First-principles data

r2SCAN gives UCuSn (space group P63/mmc, no. 194) a crystal density of 10.24 g/cm^3, an energy above the convex hull of competing phases of 3 meV atom⁻¹, an energy of cohesion of 4.41 eV per atom and a density of states at the Fermi level of 0.35 per eV per atom.
HSE06 predicts that Na3BO3 (space group Pmmn) has a formation energy from the elements of -1.92 eV per atom.
r²SCANh gives Cd4Ga3Al5S16 (space group R-3m, no. 166) a cell volume per atom of 19.7 Å^3/atom.
r2SCAN gives Mn3Se4 (space group Cmmm, no. 65) a formation energy from the elements of -0.80 eV per atom.
r²SCAN+rVV10 gives Cs4Au2(CN)Cl (space group R3m) a formation energy from the elements of -0.78 eV per atom.
PBE gives K2NiH7 (space group R-3m, no. 166) a net magnetic moment μ of 0.00 μB/atom.
r²SCAN+rVV10 gives La2InSe4Cl (space group C2/m, no. 12) a formation energy from the elements of -1.89 eV per atom.
r²SCAN+D3 gives BaZn2BiSb (space group Pnma) a cell volume per atom of 28.2 Å^3/atom.
r²SCAN+rVV10 gives Ba3Gd2Th5As10 (space group P-3m1, no. 164) a bulk modulus K of 74 GPa.
a study of an altermagnet's splitting in HSE06 (with r²SCAN+U's k-mesh correction) gives sodium manganese trichloride (NaMnCl3) (space group Pnma, no. 62) (remark: from a coarse k-mesh) a mean altermagnetic spin-splitting energy calculated with the HSE06 hybrid functional of 0.011 eV.
HSE06 predicts that Be3(SO4)2Cl2 (space group C2221, no. 20) has a formation energy from the elements of -1.84 eV per atom.
r2SCAN gives KIrTlH7 (space group Cm, no. 8) a crystal density of 5.07 g/cm^3, an energy above the convex hull of competing phases of -14 meV atom⁻¹ and an energy of cohesion of 2.84 eV per atom.
HSE06 gives CsPt2O3 (space group P-3m1, no. 164) a calculated E_gap of 2.43 eV.
r2SCAN gives CsAgCoF6 (space group P41, no. 76) a max. atomic moment of 2.98 μB, a μ0M of 0.00 T and an energy advantage of parallel spin alignment over the best alternative arrangement of -32 meV per magnetic atom.
DD-r²SCANH predicts that LiSi2BO6 (space group P1, no. 1) has a calculated E_gap of 10.12 eV.
HSE06 predicts that NiBr2Cl2 (space group P-3m1, no. 164) has a calculated minimum vertical gap between the valence and conduction bands of 1.23 eV.
r²SCAN+U predicts that Y2MnFeO6 (space group P21/c, no. 14) has a max. atomic moment of 3.89 μB, a μ0M of 0.00 T and an energy advantage of parallel spin alignment over the best alternative arrangement of -80 meV per magnetic atom.
r2SCAN predicts that CuAuI2 (space group Cmme) has a calculated minimum vertical gap between the valence and conduction bands of 1.97 eV.
PBE predicts that HfSi3C4 (space group R3m, no. 160) has a calculated minimum vertical gap between the valence and conduction bands of 1.31 eV.
r2SCAN predicts that KAu2Sn2 (space group I4/mmm, no. 139) has a formation energy from the elements of -0.27 eV per atom.
r2SCAN predicts that LuPdZn2 (space group Cmcm, no. 63) has a cell volume per atom of 17.5 Å^3/atom.
r²SCAN+rVV10 predicts that CdI2-type silicon(IV) sulfide (space group P-3m1, no. 164) has a calculated E_gap of 1.70 eV.
r²SCAN+rVV10 gives Pb3Cd4Te2I10 (space group P-3m1, no. 164) a net magnetic moment μ of 0.00 μB/atom.
r²SCAN+rVV10 gives KRe2ON3 (space group Pm, no. 6) (no spin) an elastic shear modulus of 69.4 GPa and a Young modulus of 178 GPa.